{"compound": "zinc-blende gallium arsenide", "space_group": "F-43m, #216", "system": "Ir at an interstitial site, lowest-energy structure taken separately for each charge", "method": "DD-r²SCAN", "(-/0) level relative to the valence band maximum [eV]": 1.04, "pressure coefficient of the (0/-1) transition level relative to the valence band maximum [meV/GPa]": -5, "pressure coefficient of EC − ε(0/-1) [meV/GPa]": 119}
{"compound": "polar orthorhombic (Pca21) ZrO2 with N on 3.12% of the anion sites and compensating vacancies on 1.56% of the O sites", "system": "(111) orientation, -2% equibiaxial strain, Zr32O61N2 simulation cell, homogeneous switching through the tetragonal (T) phase", "method": "HSE06 on r²SCAN+rVV10 geometries", "theoretical energy band gap (at the transition state) [eV]": 4.7}
{"compound": "nickel disilicide (NiSi2)", "space_group": "Fm-3m, #225", "system": "CaF2 prototype, tensile axis ∥ [111], all other σij = 0", "method": "DFT-r2SCAN", "remark": "past the first instability in r2SCAN", "bond length d of the most stretched Si–Si pair at a tensile strain of 27.5% [Å]": 3.391, "bond length d of the most stretched Si–Si pair at a tensile strain of 30% [Å]": 3.430, "bond length d of the most stretched Si–Si pair at a tensile strain of 32.5% [Å]": 3.455}
{"compound": "AlH(CH3)2_ad on the CoAl(110) facet terminated by both Al and Co and already bearing CH3 at a surface density of 6.6 nm⁻²", "system": "supercell area of 0.91 nm²", "method": "r²SCAN+rVV10//rev-vdW-DF2", "remark": "the same calculation in rev-vdW-DF2 missed its lab check on clean surfaces; the layer rearranges into a higher form than its reference, and a lower one may exist; the slab's lower magnetic state isn't used", "adsorption energy (negative values indicate binding) [eV]": -2.14}